First-principles data

| Compound | Case | Functional | Remark | Height above the adsorbate-free surface's top heavy atom [Å] |
|---|---|---|---|---|
| pristine β-Si₃N₄(0001) | F atom (in C2F3; bonded to C; F-C 1.31 Å) of reacted hexafluorobutadiene (split into C2F3 (on N and Si), C2F2 (on N and Si) and F (on Si)), surface coverage 0.67 nm⁻² | r2SCAN+rVV10 | the surface is metastable, as it has a lower form; other products may be lower | 2.0 |
| clean (101̄0) surface of GaN | O atom (in C5HF6O2; bonded to C, and to Ga of the surface; O-C 1.32 Å, O-surface Ga 1.87 Å) of reacted hexafluoroacetylacetone (enol) (split into C5HF6O2 (on Ga and N) and H (on N)), surface coverage 1.01 nm⁻² | r2SCAN+rVV10 | other products may be lower | 1.8 |
| distorted form of the adsorbate-free c-TaN(100) surface | Cl atom (bonded to Mo, and to Ta of the surface; Cl-Mo 2.52 Å, Cl-surface Ta 2.46 Å; one of 2 alike) of intact adsorbed MoCl5, surface coverage 0.65 nm⁻² | r2SCAN+rVV10 | the thin slab distorts; the surface is metastable, as it has a lower form; may be in another magnetic state | 1.8 |
| aminated monoclinic HfO₂(001) with 3.8 × 10¹⁴ cm⁻² bridging NH₂ and 3.8 × 10¹⁴ cm⁻² bridging OH | F atom (in F5Mo; bonded to Mo; F-Mo 1.87 Å) of reacted MoF6 (split into F5Mo (on O) and F (on Hf)), surface coverage 0.95 nm⁻² | r2SCAN+rVV10 | the surface is metastable, as it has a lower form; other products may be lower | 4.1 |
| clean (110) surface of InAs | F atom (in F5W; bonded to W; F-W 1.90 Å; one of 4 alike) of the adsorbed product of the step WF6 → WF5* + F*, surface coverage 0.64 nm⁻² | r2SCAN+rVV10 | the product may have lower forms | 0.8 |
| clean anatase-TiO₂(101) slab | Xe atom (no bond to the surface) of reacted XeF2 (split into Xe (with no bond to the surface) and 2 × F (on Ti)), surface coverage 0.86 nm⁻² | r2SCAN+rVV10 | other products may be lower | 3.2 |
| fluorinated wurtzite ZnO(101̄0) with 11.9 F per nm² | Cl atom (in Cl2HSi; bonded to Si; Cl-Si 2.07 Å) of reacted SiHCl3 (split into Cl2HSi (on O) and Cl (on Zn)), surface coverage 0.75 nm⁻² | r2SCAN+rVV10 | the surface is metastable, as it has a lower form; other products may be lower | 1.0 |
| adsorbate-free Ge(100) with buckled Ge-Ge dimers in a p(2×2) arrangement | I atom (bonded to Hf, and to Ge of the surface; I-Hf 2.86 Å, I-surface Ge 2.92 Å; one of 2 alike) of intact adsorbed HfI4, surface coverage 0.78 nm⁻² | r2SCAN+rVV10 | - | 2.0 |
| Ru(0001), with a quarter layer of O in hcp hollows (2×2) | O atom (in C12H9Co2O6; bonded to C; O-C 1.14 Å; one of 2 alike) of reacted dicobalt hexacarbonyl tert-butylacetylene (split into C12H9Co2O6 (on O and Ru) and H (on Ru)), coverage 0.57 per nm² | r2SCAN+rVV10 | other products may be lower | 4.0 |
| bare AlN(10-10) | O atom (bonded to C, and to Al of the surface; O-C 1.33 Å, O-surface Al 1.77 Å; one of 2 alike) of intact adsorbed W(CO)6, coverage 1.08 per nm² | r2SCAN+rVV10 | at best metastable, as a reacted form is lower; a bond of the surface opens | 1.5 |